β-Si3N4(0001) with 6.0 NH2 and 6.0 NH per nm², band of the symmetric N-H stretch of weakly hydrogen-bonded NH2 bonded to Hf and Si (one mode per cell) at the reacting site before the step N-HfCl2(NH2)* + NH3 → N-HfCl(NH2)2* + HCl (earlier: HfCl4 binds at N-H and loses Cl as HCl, then NH3 replaces the grafted group's Cl with NH2, releasing HCl), 1.5 nm² cell; r²SCAN+rVV10 (remark: such values missed their lab check in r2SCAN+rVV10; rough for a hydrogen-bonded group); anharmonic wavenumber estimated from a Morse potential 3325 1/cm
hydroxylated α-quartz SiO2(0001) with 9.7 geminal Si–OH per nm², band of the O-H stretch of weakly hydrogen-bonded OH bonded to Si (one mode per cell) at the reacting site after the step O-H* + HfCl4 → O-HfCl3* + HCl, supercell cross-section 1.4 nm²; r²SCAN+rVV10 (remark: such values missed their lab check in r2SCAN+rVV10; the product may have lower forms; rough for a hydrogen-bonded group); anharmonic wavenumber estimated from a Morse potential 3543 1/cm
amorphous InGaZnO4 with 6.9 OH per nm², band of the O-H stretch of weakly hydrogen-bonded OH bonded to Ga and In (one mode per cell) at the reacting site after the step O-H* + Si(OEt)4 → O-Si(OEt)3* + EtOH, 1.2 nm² cell; r²SCAN+rVV10 (remark: such values missed their lab check in r2SCAN+rVV10; one small patch, and a learned potential made the glass; the product may have lower forms; rough for a hydrogen-bonded group); anharmonic wavenumber estimated from a Morse potential 3541 1/cm
hydroxylated monoclinic HfO2(-111), with 2.3 terminal OH and 2.3 bridging OH per nm², band of the O-H stretch of hydrogen-bonded OH bonded to two Hf (the lower in wavenumber of 2 such; one mode per cell) at the reacting site before the step O-H* + O-MoO2Cl* → (O)2MoO2* + HCl (earlier: MoO2Cl2 binds at O-H and loses Cl as HCl), 1.3 nm² cell; r²SCAN+rVV10 (remark: such values missed their lab check in r2SCAN+rVV10; other bonds also changed, which the equation doesn't show; rough for a hydrogen-bonded group); anharmonic wavenumber estimated from a Morse potential 2976 1/cm
hexagonal La2O3(0001) hydroxylated to 10.0 OH groups per nm², band of the O-H stretch of weakly hydrogen-bonded OH bonded to two La (mixed with the O-H stretch of OH bonded to three La; one mode per cell), supercell cross-section 1.2 nm²; r²SCAN+rVV10 (remark: such values missed their lab check in r2SCAN+rVV10; one of several forms of this termination; rough for a hydrogen-bonded group); anharmonic wavenumber estimated from a Morse potential 3609 1/cm
Si(111) with a full monolayer of OH groups in on-top sites, band of the O-H stretch of weakly hydrogen-bonded OH bonded to Si (mixed with the O-H stretch of OH bonded to Si; one mode per cell) at the reacting site after the step O-H* + SiMe3(NMe2) → O-SiMe3* + HNMe2, supercell cross-section 1.2 nm²; r²SCAN+rVV10 (remark: an idealized termination; the product may have lower forms; rough for a hydrogen-bonded group); anharmonic wavenumber estimated from a Morse potential 3570 1/cm